First-principles data

We ran HSE06-D3(BJ)//r2SCAN+rVV10 on the ligand transfer F* + SiCl4 → Cl* + SiFCl3, which hands Cl to a top Zr atom (originally bonded to 5 F and 3 O; already with 2 Cl in place of as many F) on F-terminated m-ZrO$_2$($\bar{1}$11) (18.0 F nm⁻²) (lateral cell area of 1.33 nm²) (remark: not checked against measurements; the starting surface has a lower form; the surface is metastable, as it has a lower form) and found that its E$_{ads}$ of the reactant prior to reaction (more negative = stronger binding) is -0.63 eV, its overall reaction energy, separated reactants to separated products is 0.16 eV, its final-state energy before desorption, relative to the separated reactants is -0.22 eV and its E$_{des}$(product) is 0.39 eV.
When Si_Ge in free-standing puckered monolayer GeSe is calculated with HSE (remark: such sites, shapes and spins missed their lab check), the total spin magnetization for charge state 0 is 0.0 μB, the nearest-neighbour Si–Se distance in charge state 0 is 2.42 angstrom, the net atomic charge of Si from Bader analysis, charge state 0 is 1.00 e, the total spin magnetization for charge state -1 is 1 μB, the nearest-neighbour Si–Se distance in charge state -1 is 2.25 angstrom and the net atomic charge of Si from Bader analysis, charge state -1 is 1.51 e.
We ran r²SCAN on an O atom (bonded to 3 Ga; 2.82 Å from the defect) at an O vacancy (charge 0; the missing O was bonded to 3 Ga; nearest metals Ga at 1.4 Å, Ga at 1.7 Å, Ga at 2.8 Å, Ga at 3.1 Å and Ga at 3.3 Å) in amorphous In-Ga oxide (In:Ga = 1:5) (remark: not checked against measurements; a learned potential made the glass; includes a lasting rearrangement of the glass; with the core hole its sign may differ) and found that its ΔE$_B$(O 1s, initial state) with respect to the pristine-film O average is -0.06 eV and its O 1s binding energy shift in the initial-state approximation, relative to the same atom without the defect is -0.40 eV.
We ran ωB97M-V//ωB97X-D3(BJ) on the gas-phase reaction Hf(MeCp)2(CH3)2 + SiH3OSiOSiH3 → Hf(Si(CH3)(OSiH3)2)(MeCp)2(CH3) (second reactant: a molecular model of a twofold Si, which is a silylene; surface modeled: silica) (remark: not checked against measurements) and found that its activation enthalpy ΔH‡ at 298 K for the singlet pathway from isolated reactants is -20.0 kJ/mol.
We ran RPBE//rev-vdW-DF2 on MoO$_2$Cl$_2$* → MoO$_2$Cl* + Cl* on tetragonal MoSi$_2$(112), Si-terminated, 4.0 N(CH$_3$)$_2$ nm⁻² precoverage (simulation cell of 1.24 nm² in the surface plane) (remark: the saddle has no imaginary mode on a rigid slab; the surface itself rearranges; any barrier to entering the layer is left out) and found that its energy of the activated complex relative to the reactant in the gas phase is 0.08 eV.
We ran ωB97X-D3(BJ) on the reactant-side complex (gas-phase ligand exchange, TaHCl$_4$ + AlH$_3$ → TaH$_2$Cl$_3$ + AlH$_2$Cl) (multiplicity: singlet) and found that its Al–Cl distance (bond formed in the reaction) is 3.33 angstrom and its Mayer bond order of the Al–Cl bond formed in the reaction is 0.00.
When TiO$_2$ (space group I4$_1$/amd) (anatase-type lattice, tensile strain along [001] under uniaxial stress, other stresses relaxed) is calculated with GGA-PBEsol (remark: the same calculation in r2SCAN missed its lab check; in r2SCAN an instability sets in before the peak), the ideal tensile strength σ$_{ideal}$ at the first Cauchy stress maximum is 17.7 GPa.
When a $\mathrm{B_{Ge}}$ center in α-quartz GeO$_2$ (N↑ − N↓ equivalent to 1 μB at q = 0 and 0 μB at q = -1) is calculated with r2SCAN + one-dimensional multiphonon theory with HSE06 coupling (remark: one vibration describes it poorly; such values missed their lab check badly, and real capture can be far faster), the electron trapping cross-section at 300 K, direct multiphonon mechanism, trap charge 0 before capture is 4.4e-20 cm².
When a Si dangling bond (three O back bonds) near the SiO$_2$/Si(001) interface (model 3) (3.6 Å into the amorphous SiO2 from interface 2, total charge 0, reaction: Si-H + HCl → Si-Cl + H2) is calculated with RPBE + transition-state theory with a kT/h prefactor (remark: one path at one site in one model; not checked against measurements), the decadic logarithm of the forward rate constant in 1/s, corrected for zero-point energy, at 125 °C is -4.8, the decadic logarithm of the forward rate constant in 1/s, corrected for zero-point energy, at 400 °C is 2.6, the log10 of the backward rate constant in s⁻¹, including ZPE correction, at 125 °C is -10.5 and the log10 of the backward rate constant in s⁻¹, including ZPE correction, at 400 °C is -0.7.
We ran scalar-relativistic r2SCAN on a two-atom system of uncharged Lu and Hg in free space (most stable electronic state found within the spin-unrestricted approach) and found that its ⟨S²⟩ value at R = 1.6 Å is 3.76, its ⟨S²⟩ value at R = 1.8 Å is 1.00, its ⟨S²⟩ value at R = 2 Å is 0.93, its ⟨S²⟩ value at R = 2.2 Å is 0.91, its ⟨S²⟩ value at R = 2.4 Å is 0.91 and its ⟨S²⟩ value at R = 2.6 Å is 0.90.
When an ordered monolayer of the thiol C4H10S (R-SH → RS* + H*, R = butyl, H* on a surface anion) on bare β-Ga$_2$O$_3$(010) (2.91 × 10¹⁴ molecules/cm², 2 per cell) is calculated with rev-vdW-DF2, the n(gauche) for the tail bonds is 0 per cell, the average number of bonds between adsorbate and surface, N$_b$ is 1.5 per molecule and the mean molecule–substrate sulfur–gallium bond distance is 2.33 angstrom.
We ran ωB97X-D3(BJ) on the TS of the protolysis MoBr$_4$(g) + H$_2$O$_2$(g) → Mo(OOH)Br$_3$(g) + HBr(g) (S = 1 pathway) and found that its magnitude of ν$_{imag}$ is 693 cm-1, its net Hirshfeld charge on the first reactant moiety is -0.08 e and its fragment spin population of reactant 1 is 1.96.
When an O atom (of a hydroxyl; neighbours In at 2.19 Å (which has 6 O), In at 2.23 Å (6 O), Ga at 2.24 Å (6 O); H at 0.981 Å; 0.98 Å from the defect) at interstitial H (charge -1; as a hydroxyl; nearest metals Ga at 2.6 Å, In at 2.7 Å, In at 2.7 Å, In at 2.8 Å and Ga at 3.0 Å) in In-Ga-O in the amorphous phase (In:Ga at. ratio 2:1) is calculated with LAK on r2SCAN geometries (remark: such values missed their lab check; a learned potential made the glass; it may ionize in a larger cell; metals trap two of the electrons, and in HSE06 such forms are almost never as stable as charge +1), the oxygen-17 quadrupolar coupling C_Q is -6.08 MHz and the quadrupolar asymmetry parameter η$_Q$ is 0.64.
When the aqueous reaction Sn(OH)$_3$-OSi(OH)$_3$ + F⁻ (Sn–O cleavage, Sn silicate cluster model) (extra explicit waters: 3, etchant: 1 M, path: new group binds to the metal first) is calculated with ωB97M-V/SMD//B3LYP-D4 (remark: this method missed its lab check; the change with temperature is unreliable; the metal has fewer neighbors than in many solids, so may react far more easily than its film; the metal may hold too few waters; ωB97M-V's barriers on metals are below measured ones; forms with a further bridge, which can be much lower, were left out), the ΔG‡ at 80 °C (maximum rise in G from the reactants or any prior minimum) is 43.6 kJ/mol and the base-10 logarithm of the per-bond Eyring rate in s⁻¹ at 80 °C and an etchant concentration of 1 mol L⁻¹ is 6.4.
We ran r2SCAN+rVV10 on a Si atom (in SiH3; bonded to 3 H, and to O of the surface) of reacted SiH4 (split into SiH3 (on O) and H (on Zn)) on hydroxylated wurtzite ZnO(0001), with 5.6 bridging OH per nm² (coverage 0.92 per nm²) (remark: the slab has an unscreened polarization field; other products may be lower) and found that its Si-H bond length (min) is 1.48 angstrom, its maximum bond distance r$_{max}$(Si–H) is 1.51 angstrom, its length of the Si-O bond to the substrate is 1.61 angstrom and its height above the topmost non-hydrogen atom of the adsorbate-free surface is 1.6 angstrom.
We ran HSE06 on r2SCAN geometries on an O atom (bonded to 1 In and 2 Ga; 2.14 Å from the defect) at interstitial H (charge +1; as a hydroxyl; nearest metals Ga at 2.4 Å, Ga at 2.4 Å, Ga at 3.0 Å, Ga at 3.1 Å and In at 3.4 Å) in In-Ga-O in the amorphous phase (In:Ga at. ratio 1:2) (remark: such values missed their lab check; a learned potential made the glass) and found that its oxygen-17 quadrupolar coupling C_Q is 3.13 MHz.
We ran ωB97M-V/C-PCM//B3LYP-D4 on the aqueous reaction HF + SiF3(C(SiH3)3) → SiF4 + SiH3(CH(SiH3)2) (undissociated molecules at 1 mol/L in pure water, no explicit solvent) (remark: checked against only a few measurements) and found that its reaction Gibbs energy Δ$_r$G at 25 °C is -95.2 kJ/mol.
When the gas-phase dissociation MoCl5(thf)⁺ → MoCl5 + THF⁺ (thf: tetrahydrofuran) is calculated with ωB97M-V//ωB97X-D3(BJ) (remark: not checked against measurements; far from the other functionals), the energy of dissociation at 0 K is 1.32 eV.
We ran r²SCAN on a free-standing (010) nanofilm (thickness 0.97 nm) of HfSi$_2$ (space group Cmcm) (atomic layers: 6, termination: Si on Hf (both surfaces), as-cut outer layer spacing: 2.10 Å, temperature: 300 K, current direction: [001], projection: atomic spheres) and found that its relative contribution of atomic layer 1 from the top (silicon) to the ballistic conductance is 22.6 %, its relative contribution of atomic layer 2 from the top (hafnium) to the ballistic conductance is 23.5 % and its relative contribution of atomic layer 3 from the top (silicon) to the ballistic conductance is 3.9 %.
We ran r²SCAN on InAs (space group F$\bar{4}$3m) (uniaxial tension along [100] superimposed on a constant hydrostatic pressure of 8 GPa, other stress components relaxed, stress and strain relative to the hydrostatic state) (remark: past the first instability in r2SCAN) and found that its tensile stress (true) at 20% extension is 14.3 GPa, its tensile stress (true) at 22.5% extension is 15.9 GPa, its tensile stress (true) at 25% extension is 17.1 GPa, its tensile stress (true) at 27.5% extension is 17.8 GPa, its tensile stress (true) at 30% extension is 18.1 GPa and its tensile stress (true) at 31.2% extension is 17.7 GPa.
When near-interfacial V_O defect with one N atom added, a-HfO$_2$ on a-In$_2$O$_3$ (at a depth of 6.5 Å in amorphous In$_2$O$_3$ from interface 1) is calculated with HISS (remark: one site in one model; a lower structure may be missing; the defect moves or rebonds away from this site; includes a wider rearrangement of the stack; an unsure charge correction; its depth differs with its charge; not checked against measurements), the dissociation energy for release of a free N atom, E$_F$ = E$_{VBM}$ of a-In$_2$O$_3$ is 13.72 eV, the E$_b$(N) at E$_F$ = midgap of a-In$_2$O$_3$ (vs. free N atom, E$_b$ > 0 means bound) is 9.27 eV and the nitrogen binding energy (positive when bound, relative to the free atom) for E$_F$ at the bottom of the conduction band of amorphous In$_2$O$_3$ is 4.83 eV.
We ran RPBE on N diffusion along the Σ17 (410)[001] symmetric tilt grain boundary in fcc Cu (remark: the same calculation in r2SCAN missed its lab check) and found that its E$_m$(N_i) along [001] is 0.48 eV and its E$_m$(N_i) along [1$\bar{4}$0] is 1.24 eV.
We ran r2SCAN-D4/SMD//B3LYP-D4 on the aqueous reaction Si(OH)$_3$-NH$_2$ + OH⁻ (Si–N scission, SiN_x cluster model) (2 additional explicit H₂O, etchant at 1 mol L⁻¹, associative reaction path) (remark: this method missed its lab check) and found that its Gibbs energy change ΔG for forming the prereaction complex from the separated reactants at 25 °C is -11.4 kJ/mol, its Gibbs free energy of the first transition state (Si-O bond formation) relative to the separated reactants at 25 °C is 34.7 kJ/mol, its Gibbs energy change from the separated reactants to the first intermediate (adduct) at 25 °C is 7.7 kJ/mol, its ΔG(separated reactants → TS2) at 25 °C (H transfer) is 13.3 kJ/mol, its Gibbs free energy change from the separated reactants to the second intermediate, an adduct, at 25 °C is -6.5 kJ/mol and its free energy of the third activated complex (H transfer) relative to the sum of the individual reactant free energies at 25 °C is -6.9 kJ/mol.
We ran optB88-vdW//rev-vdW-DF2 on the reaction SiBrCl$_2$* → SiCl$_2$* + Br* on Si-terminated ZrSi$_2$(021) (axes c < a < b) (remark: not checked against measurements) and found that its energy change of the surface reaction, each species adsorbed on its own is -0.69 eV.
We ran RPBE ΔSCF on r2SCAN+rVV10 geometries on a Ru atom (bonded to 6 C, and to 4 Co of the surface) of intact adsorbed RuCp2 on adsorbate-free Co (0001) facet (coverage 1.19 × 10¹⁴ cm⁻²) (remark: not checked against measurements; partly dissociated, with a bond stretched by over 18%; at best metastable, as a reacted form is lower; about the mean of a spin-split line; less sure for a transition metal in a compound) and found that its core-level Ru 3d5/2 binding-energy shift (relative to Ru bonded to 10 C in gaseous RuCp2, after adding the adsorbate-free surface's work function) is -1.22 eV.
We ran optB86b-vdW on r2SCAN geometries on Na on Sc's site in ScAl (space group Pm-3m) (rich limits set by the pure elements or spontaneous vacancies, ignoring other compounds) (remark: not checked against measurements) and found that its heat of solution of bulk sodium at the Sc-rich limit is 1.46 eV and its heat of solution of bulk sodium at the Al-rich limit is 0.51 eV.
When CdS (space group P6$_3$mc) (wurtzite phase, under pure shear stress on the (0001) plane in the [2$\bar{1}$$\bar{1}$0] direction) is calculated with RPBE, the τ$_{true}$ at shear strain γ = 1.4% is 0.21 GPa, the τ$_{true}$ at shear strain γ = 3.5% is 0.53 GPa, the τ$_{true}$ at shear strain γ = 7% is 1.04 GPa, the τ$_{true}$ at shear strain γ = 10.5% is 1.52 GPa, the τ$_{true}$ at shear strain γ = 14% is 1.97 GPa and the τ$_{true}$ at shear strain γ = 17.5% is 2.36 GPa.
We ran ωB97M-V/SMD//B3LYP-D4 on HF$_2$⁻-mediated Si–O bond scission in aqueous Si(OH)$_3$-OGa(OH)$_2$(H$_2$O) (a molecular model of gallium silicate) (3 additional explicit water molecules, 1 M etchant, associative mechanism, second alternative to the lowest pathway found) (remark: this method missed its lab check; the metal has fewer neighbors than in many solids, so may react far more easily than its film; the metal may hold too few waters; forms with a further bridge, which can be much lower, were left out) and found that its ΔG‡ at 25 °C (maximum rise in G from the reactants or any prior minimum) is 49.8 kJ/mol.
We ran TASK on r2SCAN+rVV10 geometries on a shorted capacitor of polar (Pca21) Hf0.5Zr0.5O2 (111) between Ru(0001) electrodes (6 cation planes thick, ordered alloy, hcp Ru strained to fit the film, abrupt single-domain model, polarization counted from cubic fluorite, with W in place of the metal of the electrode's first plane at its top interface, at the top electrode) (remark: the same calculation in r2SCAN+rVV10 missed its lab check; includes any change in the interface's bonding) and found that its electron barrier change ΔΦ$_n$ upon polarization switching (away from the electrode minus toward it) is 0.35 eV.
We ran HSE on a $\mathrm{Pd_{Al}}$ center in AlIn$_3$As$_4$ (space group P$\bar{4}$3m) (ordered alloy) and found that its ZPL (h⁺ capture at q = -1) is 0.61 eV.
We ran transition-state theory on HSE06-D3(BJ)//r2SCAN+rVV10 on the etch step (*Ge)2GeBr2 + HBr(g) → (*Ge)GeBr3 + *GeH (HBr breaking the Ge-Ge back bond; once the site has reacted with 1 HBr) on Ge(111), with one H on each top Ge atom (1.25 nm² cell) (remark: r2SCAN+rVV10 missed its lab check on barriers) and found that its log10(r/s⁻¹) for barrier crossing per vacant site from the gas at 1 Torr and 25 °C is -21.7, its log10(r/s⁻¹) for barrier crossing per vacant site from the gas at 1 Torr and 250 °C is -10.9, its log10(r/s⁻¹) for barrier crossing per vacant site from the gas at 1 Torr and 600 °C is -5.1, its log10(k/s⁻¹) for barrier crossing from the adsorbed state at 25 °C is -17.1, its log10(k/s⁻¹) for barrier crossing from the adsorbed state at 250 °C is -4.3 and its log10(k/s⁻¹) for barrier crossing from the adsorbed state at 600 °C is 2.6.
When the reaction Se-Se + HBr → Se-Br + H-Se of one molecule with one Se-Se bond in GeSe$_2$ (amorphous) (d(Se–Se) = 2.35 Å for a single typical bond, attacked Se: 1 Se, 1 Ge, leaving Se: 1 Se, 1 Ge, 91° to the bond) is calculated with r2SCAN+rVV10 (remark: a learned potential made the glass), the calculated E$_g$ (Γ point, unreacted cell without the molecule) is 1.01 eV, the calculated E$_g$(Γ) of the cell in the reactant complex is 1.01 eV, the calculated HOMO–LUMO gap of the transition-state cell at Γ is 0.86 eV and the calculated Γ-point electronic gap of the cell in the reaction's final state is 1.04 eV.